1. α-cristobalite SiO₂(101) with a single-silanol density of 4.9 nm⁻², band of the antisymmetric Hf-N stretch of N bonded to two C and Hf (mixed with the rock of CH3 bonded to N; symmetric N-C stretch of CH3 bonded to N; one mode per cell) at the reacting site after the step Mg-O-H* + Hf(NMe2)4 → Mg-O-Hf(NMe2)3* + HNMe2 (earlier: MgCp2 binds at O-H and loses Cp as CpH, then H2O replaces the grafted group's Cp with OH, releasing CpH), supercell cross-section 1.6 nm²: rev-vdW-DF2 (remark: the product may have lower forms) avg. bond length (stretching bonds) 2.037 Å
2. AlAs (F-43m) at a substitutional Si doping level of 6.8×10²⁰ cm⁻³ (As-site dopant fraction x = 3.12%), neutral dopants in a periodic supercell, undoped r2SCAN lattice parameters, without SOC: HSE06 on r²SCAN geometries (remark: not checked against measurements) folding-corrected band slope dE/dk at the Fermi surface relative to the undoped band's 1.01, band-unfolding weight on the Fermi surface 72 %, Si band character at EF 11 %, contribution of the replaced host atom to the band at the Fermi surface before doping 2.6 %
3. α-Al₂O₃ (space group R3̄c, no. 167), Hg dopant on an Al site (Hg_Al), spin magnetic moments of 2 and 1 μB in charge states +1 and 0, respectively: HSE06 generalized coordinate change ΔQ, charge states +1/0 2.07 amu^½ Å, maximum displacement of any atom between the q = +1 and q = 0 geometries 0.12 Å
4. solid C8H24B2N2 (SMILES CC(C)(C)[NH+]1[BH2-][NH+](C(C)(C)C)[BH2-]1), molecular crystal, space group Pbca, 4 formula units per primitive cell: rev-vdW-DF2 (remark: this method missed its lab check on differences between like compounds) ΔZPE of sublimation -2.4 kJ mol⁻¹
5. Re (space group P6₃/mmc, no. 194), free-standing (0001) slab, 0.45 nm thick,, thickness of 2 atomic planes: RPBE on rescaled r²SCAN geometries g(EF), electronic density of states per atom at the Fermi level 1.25 states/(eV atom)
6. GaSb (space group F4̄3m, no. 216), O_Sb substitutional defect at a 90° Shockley partial with Sb core, Burgers vector 1/6⟨112⟩, line along ⟨110⟩, glide plane (111), core structure: glide set, with the double-period reconstruction, one defect per 17.3 Å of line: r2SCAN (remark: not checked against measurements) (+1/-1) transition level above the bulk valence band maximum for the defect in bulk material 0.17 eV
7. 1L Al₂Se₂Te (α-In₂Se₃ prototype, bottom→top Se-Al-Se-Al-Te), polar form = fourfold metal below, reversed form = fourfold metal above, evaluated at the polar form's lattice: PBEsol (remark: not checked against measurements) vacuum-to-vacuum electrostatic potential step (top minus bottom) 1.813 V
8. ligand substitution [Ti(H₂O)₆]³⁺ + C₅H₇O₂⁻ → [Ti(C₅H₇O₂)(H₂O)₄]²⁺ + 2 H₂O in water, ligand, in any protonation state: acetylacetonate: PBE0-D3(BJ)/SMD//B3LYP-D4 with no outer waters (remark: the same calculation in ωB97M-V/SMD missed its lab check; the method's mean absolute error on like measurements is 10.0 log units) common logarithm of the equilibrium binding constant at 25 °C 26.5
9. cubic Y2O3 (space group Ia-3), Al on Y's site next to N on O's site, charge 0, spin 1/2, on the Y site with 6 O at a mean 2.28 Å, about C1 symmetry, nucleus: Y with 5 O at 2.23 to 2.34 Å and 1 N at 2.46 Å, 2.46 Å from the atom with the most spin: r²SCAN on HSE06 geometries Voronoi atomic spin population ρ -0.006 electrons
10. Si(100)(2×1)-F, one F atop each dimer atom, etch step (*Si)SiF3 + Cl(g) → *Si• + SiClF3(g) (Cl• breaking the last Si-Si back bond; once the site has reacted with 2 F2), 1.18 nm^2 surface supercell: rev-vdW-DF2//r²SCAN+rVV10 (remark: r2SCAN+rVV10 missed its lab check on barriers; a barrierless path may exist; its electronic state is in doubt; semilocal DFT tends to lower or remove radicals' barriers) reverse activation barrier relative to the adsorbed products 2.62 eV, Ea,overall (largest rise from any state to a later one, incl. desorption) 0.37 eV
11. SiC (space group F4̄3m, no. 216), nickel on the silicon sublattice at the Si-core Lomer dislocation, Burgers vector 1/2⟨110⟩, line along ⟨110⟩, glide plane (001), core structure: 5/7 ring, one defect per 12.3 Å of line: r2SCAN (remark: this method missed its lab check in Si; the crystal between the cell's cores is strongly sheared) binding energy to the dislocation (positive = attractive) for a mid-gap Fermi level, charge state 0 at the core and -1 in the bulk 1.09 eV, segregation energy to the dislocation for charge state +1, sign chosen so that positive means attraction 1.43 eV, segregation energy to the dislocation for charge state 0, sign chosen so that positive means attraction 1.09 eV, segregation energy to the dislocation for charge state -1, sign chosen so that positive means attraction 0.84 eV
12. single Mg adatom on β-Si3N4(10-10) with 4.5 NH2 and 4.5 NH per nm², unreacted with the surface: HSE06+D3(BJ)//r²SCAN+rVV10 (remark: the same calculation in r2SCAN+rVV10 missed its lab check) Eb = E_slab + E_atom − E_slab+atom 0.51 eV
13. fluorinated monoclinic HfO2(-111), with 18.3 F per nm², one impact of a neutral 50 eV Ne atom, incident along the normal, aimed at a point 0.1 Å from the highest Hf atom, on a line that passes 0.54 Å from F 1.8 Å above the top and 0.10 Å from Hf at the top, slab at 0 K: r²SCAN+rVV10 on r²SCAN geometries (remark: not checked against measurements; one trajectory, not a mean) residual energy change ΔE (relaxed slab and departed species at rest minus unperturbed slab and free projectile) 8.31 eV
14. Re on Ta's site in amorphous Ta4N, mean over sites: r2SCAN (remark: not checked against measurements; a learned potential made the glass; sites were chosen for an easy hop of the host's atom) energy barrier for hopping into an adjacent Ta vacancy 1.65 eV
15. Mg/Hf co-substituted wurtzite Al₀.₇₅Sc₀.₂₅N with cation-site fractions of 8.33% Mg and 8.33% Hf, cell relaxed to zero stress, single Al₂₈Sc₁₂Hf₄Mg₄N₄₈ SQS, all units switched together via the layered hexagonal phase: r2SCAN (remark: the same calculation in r2SCAN+rVV10 missed its lab check; real films switch at far lower fields) Ec,int from the path's maximum slope, forward direction 10.1 MV/cm, intrinsic coercive field from the maximum slope of the switching path, backward 9.0 MV/cm
16. non-polar orthorhombic (Pbcn) HfO2 with Sr on 6.25% of the cation sites and compensating vacancies on 3.12% of the O sites, with the dopants filling adjacent cation planes in turn, normal to the polar phase's c axis, Hf₃₀Sr₂O₆₂ supercell, zero stress: r²SCAN+rVV10 Q_Bader(Sr), mean 1.61 e, Q_Bader(Hf), mean 2.72 e, Q_Bader(O), mean -1.37 e
17. amorphous In-Ga mixed oxide with a molar In-to-Ga ratio of 1:2, O atom (bonded to 1 In and 2 Ga; 2.53 Å from the defect) at an O vacancy (charge +2; the missing O was bonded to 1 In and 2 Ga; nearest metals Ga at 2.0 Å, Ga at 2.3 Å, In at 2.5 Å, Ga at 2.9 Å and Ga at 3.1 Å): r2SCAN (remark: such values missed their lab check; a learned potential made the glass) ¹⁷O C_Q 4.38 MHz, EFG tensor asymmetry 0.87
18. hydroxylated MgO(111), with 13.1 bridging OH per nm², reaction O-H* + ZnEt2 → O-ZnEt* + C2H6 (first ligand exchange), slab area 0.91 nm² per cell: rev-vdW-DF2//r²SCAN+rVV10 (remark: not checked against measurements) energy of adsorption of the unreacted species (exothermic taken as negative) -0.51 eV, net energy change from isolated reactants to isolated products -1.19 eV, net energy change for adsorption plus surface reaction, starting from separated reactants and excluding product desorption -1.43 eV, E_des of the gas-phase product 0.24 eV
19. Al(CH₃)₂Cl* → Al(CH₃)Cl* + CH₃* step on a mixed Al/Ni-terminated NiAl(110) slab carrying 1.2 co-adsorbed iPr-amd per nm², 1.64 nm² cell, iPr-amd: N,N'-diisopropylacetamidinate: harmonic transition-state theory on RPBE//rev-vdW-DF2 (remark: the barrier may be too high, as the path starts above the reactants' lowest state; the saddle has no imaginary mode on a rigid slab; may be too fast, as any rise to the separated fragments isn't counted) log10 of the unblocked reaction probability per gas-surface encounter at 300 °C (no blocking by the layer) -18.4
20. SiH₃CH₃* dissociation into SiH₂CH₃* and H* on the Si-terminated (112) surface of tetragonal WSi₂ with 18.5 preadsorbed W atoms per nm², cell cross-section 1.24 nm^2: rev-vdW-DF2 (remark: this method missed its lab check on clean surfaces' barriers; an adsorbed state may be short-lived; it may split as it lands; the barrier may be far too high, as the path may not begin at the reactant's lowest pose; the layer is metastable; the barrier may be far too high, as the top wasn't joined to the reactant; no saddle, as the path falls straight to the products) ΔE_max of the proposed path vs. adsorbed reactant 0.54 eV
21. gas-phase reaction Ru(C2H5)Cp(CO)2 + SiH3NHSiH3 → Ru(N(SiH3)2)Cp(CO)2 + C2H6, second reactant: a molecular model of an imide bridge; surface modeled: silicon nitride: ωB97X-D3(BJ) ΔSTS (298 K, 1 bar, singlet, step 1 of 2, vs. separated reactants) -184.9 J/(mol K), zero-point correction to the barrier measured from the separated reactants for step 1 of 2 on the singlet pathway -9.0 kJ mol⁻¹
22. aluminum ad-atom on a free-standing SnO sheet one layer thick: dielectric-dependent range-separated hybrid r²SCAN (remark: the same atoms are lower as another defect; such values missed their lab check) E(+/0) - E_VBM 1.99 eV, E_CBM - E(+/0) 3.63 eV, (+1/0) transition level referenced to vacuum -5.06 eV, E(0/−) - E_VBM 3.68 eV, E_CBM - E(0/−) 1.94 eV, (0/-1) transition level referenced to vacuum -3.38 eV
23. InP (space group F-43m), ordered alloy with Be on 1 of 8 In sites, neutral In7BeP8 cell of symmetry F-43m, in tension along [111], other stresses relaxed: RPBE (remark: not checked against measurements; earlier instabilities weren't tested) ideal tensile strength σ_ideal at the first Cauchy stress maximum 8.09 GPa, nominal tensile strain at the stress maximum 17.5 %, change in ideal tensile strength relative to the pure host -13.0 %
24. N diffusion along the coincidence interface of Cu(111) with bcc Ta(110), CSL-type match of 14:10 surface cells, in-plane rotation 10.2°, Ta strain 3.1% and -2.7%: RPBE (remark: the same calculation in r2SCAN missed its lab check; an idealized interface; the defect probably lies lower away from the interface) relative energy of substitutional N, referenced to the most stable N state there 0.72 eV, relative energy of interstitial N, referenced to the most stable N state there 0.00 eV